Simulation summary

Fe2Pt2Co3 (space group I4/mmm) (+3% biaxial strain parallel to (100), zero out-of-plane strain) was studied in MACE-MPA-0 (machine-learned potential), where its E_strain equals 31.19 meV per atom and its mean in-plane stress σ∥ (positive = tensile) equals 12.13 GPa.
InAlPAs (space group P3m1) (+4.5% [11-20] uniaxial strain) was studied in PET-MAD-S 1.6 (machine-learned potential), where its E_strain equals 13.43 meV per atom and its applied uniaxial stress (σ > 0 for tension) equals 3.936 GPa.
V2TaTiC4 (space group P2/c) (-0.75% (100) biaxial strain) was studied in GFN1-xTB (tight binding) (remark: doubtful: it relaxed to a cell whose proportions differ from the given one's by over 8%), where its E_strain equals 1.630 meV per atom and its mean in-plane stress σ∥ (positive = tensile) equals -4.797 GPa.
Within PET-OMat-S (machine-learned potential), Co7Cu3 (space group Amm2) (ε = +2% along [010], all other strain components zero) is found to have an E_strain of 3.825 meV per atom and an applied uniaxial stress (σ > 0 for tension) of 5.328 GPa.